When CsSnF3 in Pnma is calculated with r2SCAN, the elastic constant (C44) is 5.6 GPa, the elastic constant (C55) is 5.5 GPa and the elastic constant (C66) is 10.5 GPa.
We ran r2SCAN+U on NiF2 in No. 60 and found that its elastic constant (C44) is 45.5 GPa, its elastic constant (C55) is 56.0 GPa and its elastic constant (C66) is 71.7 GPa.
When SrZn2Al5 in No. 71 is calculated with r2SCAN, the elastic constant (C44) is 42.6 GPa, the elastic constant (C55) is 47.3 GPa and the elastic constant (C66) is 45.7 GPa.
When ScHf3C2Se2 in No. 156 is calculated with r2SCAN, the elastic constant (C11) is 304 GPa, the elastic constant (C12) is 77.1 GPa, the elastic constant (C13) is 83.6 GPa, the elastic constant (C33) is 310 GPa, the elastic constant (C44) is 122 GPa and the elastic constant (C14) is 2.3 GPa.
When (VO)2P2O7 in No. 60 is calculated with r2SCAN+U, the elastic constant (C11) is 229 GPa, the elastic constant (C12) is 102 GPa, the elastic constant (C13) is 17.5 GPa, the elastic constant (C22) is 187 GPa, the elastic constant (C23) is -7.7 GPa and the elastic constant (C33) is 107 GPa.
When V5Mn6Si in No. 65 is calculated with r2SCAN, the elastic constant (C11) is 228 GPa, the elastic constant (C12) is 20.8 GPa, the elastic constant (C13) is 61.2 GPa, the elastic constant (C22) is 228 GPa, the elastic constant (C23) is 65.7 GPa and the elastic constant (C33) is 175 GPa.
When MnCr3(PO4)6 in No. 1 is calculated with r2SCAN+U, the elastic constant (C24) is 6.6 GPa, the elastic constant (C25) is -5.0 GPa, the elastic constant (C26) is -2.2 GPa, the elastic constant (C34) is 3.7 GPa, the elastic constant (C35) is -3.6 GPa and the elastic constant (C36) is 2.8 GPa.
When La3CF5 in No. 15 is calculated with r2SCAN, the elastic constant (C46) is 1.0 GPa.
We ran r2SCAN on Ta10Ge6C in No. 162 and found that its elastic constant (C11) is 387 GPa, its elastic constant (C12) is 159 GPa, its elastic constant (C13) is 123 GPa, its elastic constant (C33) is 391 GPa, its elastic constant (C44) is 102 GPa and its elastic constant (C15) is 10.3 GPa.
When Sr3Ga2Sb4 in C2/c is calculated with r2SCAN+rVV10, the elastic constant (C46) is -0.5 GPa.
When SrCa2MgF8 in P2/m is calculated with r2SCAN, the elastic constant (C44) is 23.8 GPa, the elastic constant (C55) is 24.0 GPa, the elastic constant (C66) is 53.5 GPa, the elastic constant (C15) is 7.0 GPa, the elastic constant (C25) is 4.4 GPa and the elastic constant (C35) is -6.0 GPa.
We ran r2SCAN on LaMg2Pt2 in I4/mmm and found that its elastic constant (C11) is 120 GPa, its elastic constant (C12) is 71.2 GPa, its elastic constant (C13) is 74.3 GPa, its elastic constant (C33) is 149 GPa, its elastic constant (C44) is 16.5 GPa and its elastic constant (C66) is 32.2 GPa.
We ran r2SCAN on Ta7Nb2Pd in P-1 and found that its elastic constant (C44) is 60.8 GPa, its elastic constant (C55) is 60.4 GPa, its elastic constant (C66) is 61.0 GPa, its elastic constant (C14) is -1.5 GPa, its elastic constant (C15) is 0.8 GPa and its elastic constant (C16) is -4.4 GPa.
We ran r2SCAN on SrNiGe in No. 12 and found that its elastic constant (C11) is 83.6 GPa, its elastic constant (C12) is 21.5 GPa, its elastic constant (C13) is 36.1 GPa, its elastic constant (C22) is 169 GPa, its elastic constant (C23) is 18.3 GPa and its elastic constant (C33) is 71.8 GPa.
When C22H42 in No. 2 is calculated with r2SCAN+rVV10, the elastic constant (C44) is 9.8 GPa, the elastic constant (C55) is 7.2 GPa, the elastic constant (C66) is 6.5 GPa, the elastic constant (C14) is 1.2 GPa, the elastic constant (C15) is 0.1 GPa and the elastic constant (C16) is 0.0 GPa.
We ran r2SCAN on BaNbRhAs2 in No. 119 and found that its elastic constant (C11) is 114 GPa, its elastic constant (C12) is 72.3 GPa, its elastic constant (C13) is 57.2 GPa, its elastic constant (C33) is 91.9 GPa, its elastic constant (C44) is 16.1 GPa and its elastic constant (C66) is 31.4 GPa.
When LaNiSnSi in No. 63 is calculated with r2SCAN, the elastic constant (C44) is 69.4 GPa, the elastic constant (C55) is 49.3 GPa and the elastic constant (C66) is 39.6 GPa.
When Ba(ClO3)2 in No. 43 is calculated with r2SCAN, the elastic constant (C44) is 21.1 GPa, the elastic constant (C55) is 13.8 GPa and the elastic constant (C66) is 10.4 GPa.
When Ba(OH)2·3H2O in No. 62 is calculated with r2SCAN+rVV10, the elastic constant (C44) is 17.0 GPa, the elastic constant (C55) is 19.2 GPa and the elastic constant (C66) is 22.6 GPa.
We ran r2SCAN on KBC9N3F5 in P21/c and found that its elastic constant (C46) is -0.3 GPa.
We ran r2SCAN on CaBi2Ta2O9 in No. 12 and found that its elastic constant (C46) is -20.3 GPa.
We ran r2SCAN on LaSnF7 in No. 4 and found that its elastic constant (C11) is 58.3 GPa, its elastic constant (C12) is 31.6 GPa, its elastic constant (C13) is 24.5 GPa, its elastic constant (C22) is 39.3 GPa, its elastic constant (C23) is 14.1 GPa and its elastic constant (C33) is 117 GPa.
When KH4F5 in No. 88 is calculated with r2SCAN, the elastic constant (C11) is 21.4 GPa, the elastic constant (C12) is 12.1 GPa, the elastic constant (C13) is 10.4 GPa, the elastic constant (C33) is 21.0 GPa, the elastic constant (C44) is 7.8 GPa and the elastic constant (C66) is 9.2 GPa.
When Sr2FeF7 in No. 14 is calculated with r2SCAN+U, the elastic constant (C44) is 43.1 GPa, the elastic constant (C55) is 43.6 GPa, the elastic constant (C66) is 41.2 GPa, the elastic constant (C15) is -3.5 GPa, the elastic constant (C25) is -0.6 GPa and the elastic constant (C35) is 2.3 GPa.